Calculated properties

one-shot HSE06 on r2SCAN+rVV10 orbitals and geometries predicts that an antipolar o-HfO2 (100) film (Pbca, freestanding, 6 cation layers thick) (hkl in the 10.0 × 5.2 × 5.0 Å cell setting, NH-for-O substitution at 2 per 26 Å² on each face) (remark: this method missed its lab check; sensitive to the arrangement of H; the k-mesh can miss a band edge) has an ionization energy from the bulk VBM averaged over both surfaces of 7.10 eV.

HSE06 on r2SCAN+rVV10 geometries gives a free-standing (110) slab of monoclinic (P21/c) Hf0.5Zr0.5O2 with 8 cation layers (ordered in alternate Hf and Zr planes, both in-plane lattice constants strained by +1.5%, zero adsorbate coverage) (remark: not checked against measurements; the k-mesh can miss a band edge) a surface ionization potential on the side where the vacuum level lies higher of 6.73 eV, an ionization potential (IP) at the face with the lower vacuum level of 6.71 eV, an electron affinity referenced to the higher of the slab's two vacuum levels of 1.61 eV, an electron affinity Eea of the termination with the lower vacuum energy of 1.60 eV and a calculated band gap Eg (counting any surface states) of 5.12 eV.